(001)-oriented face-centered cubic copper surface, film thickness 7.3 Å by PBE → average nearest-neighbour interatomic distance 2.536 Å, film thickness (nucleus to nucleus) 5.375 Å, separation of the closest pair of atoms 2.536 Å